crystal & symmetry & case & functional & remark & result \\
\hline
BeCdO$_{2}$ & I$\bar{4}$2d & at 12 GPa & DFT-PBEsol & - & calculated smallest direct gap 1.683 eV \\
SnPb$_{5}$C$_{2}$ & I$\bar{4}$ & - & DFT-HSE06 & - & calculated band gap 0.0 eV \\
Zr2N2Te & P63/mmc & - & AM05 & - & density of states within about 0.2 eV of the Fermi level 0.121 states/eV per atom \\
Ni$_{3}$SbSn$_{2}$ & P6/mmm & - & DFT-HSE06 & - & calculated band gap 0.0 eV \\
Sr$_{4}$CaTe$_{5}$ & I4/mmm & - & DFT-HSE06 & - & calculated band gap 2.4 eV \\
Ca$_{2}$YS$_{3}$ & P$\bar{3}$m1 & -1.5% uniaxial strain parallel to [0001] & DFT-PBEsol & - & volume 21 Å³ per atom \\
Mo$_{4}$C$_{3}$Si & Pmm2 & - & HISS+SOC & - & density of states within about 0.2 eV of the Fermi level 0.250 states/eV per atom \\
Na$_{2}$BiInTe$_{4}$ & P2/m & - & DFT (LDA) & doubtful: the gap is so narrow that the bands may be crossed or inverted & calculated smallest direct gap 0.296 eV \\
Y$_{2}$O$_{2}$Te & I4/mmm & ε$_{biax}$ = +1.6% in the (110) plane, all other strains zero & BLYP & - & calculated band gap 1.2 eV \\
HfNbTa$_{2}$Ge$_{2}$ & Cmcm & - & DFT-PBEsol & - & energy of formation -0.5 eV per atom \\
RhPdZnAl & P4mm & +1.5% uniaxial strain parallel to [110] & DFT-HSE06 & without LO-TO splitting & top optical phonon 332 cm⁻¹ \\
ZnHfN$_{2}$ & R$\bar{3}$m & - & DFT-HSE06 & - & volume 11 Å³ per atom \\
HfMnAuRh & F$\bar{4}$3m & - & DFT (LDA) & - & energy of formation -0.2 eV per atom \\
ZrTaAlC & P$\bar{3}$m1 & - & SCAN+rVV10 & - & volume 16 Å³ per atom \\
CaZr$_{2}$Co$_{2}$ & I4/mmm & - & rev-vdW-DF2 & - & energy of formation -0.1 eV per atom \\
CuSnBi & F-43m & - & DFT (LDA) & - & lowest optical phonon at the zone centre (negative if imaginary) 91.70 cm⁻¹ \\
YSAt & P2$_{1}$/m & - & DFT-HSE06 & - & mean electron mass 1.12 electron masses \\
WPd$_{2}$ & Immm & (001) plane strained biaxially by +2% & DFT-r2SCAN & - & calculated band gap 0.0 eV \\
TaV$_{2}$W$_{3}$ & Amm2 & - & DFT-PBEsol & - & longitudinal speed of sound in a polycrystal 4.875 km/s; transverse speed of sound in a polycrystal 2.299 km/s; elastic Debye temperature 311.8 K \\
Al$_{5}$NAs$_{4}$ & R3m & - & PET-OMAD-S (machine-learned potential) & - & lowest optical phonon at the zone centre (negative if imaginary) 47.03 cm⁻¹ \\
YScIn$_{2}$N$_{4}$ & P$\bar{4}$2m & - & TM & - & volume 16 Å³ per atom \\
Sc$_{3}$Ni$_{2}$Hg & P4/mmm & - & DFT-PBEsol & - & density 7.352 g/cm³; mean distance to the nearest neighbour 2.758 Å; lattice constant a 3.154 Å; lattice constant c 10.28 Å; mean distance from the Hg site to its 14 nearest neighbours 3.139 Å \\
KSc$_{2}$NbO$_{6}$ & C2/m & same cell size and shape as KY$_{2}$NbO$_{6}$ & DFT-HSE06 & - & calculated band gap 4.7 eV \\
CuAgWS$_{4}$ & I222 & - & r²SCAN+rVV10 & - & energy of formation -0.5 eV per atom \\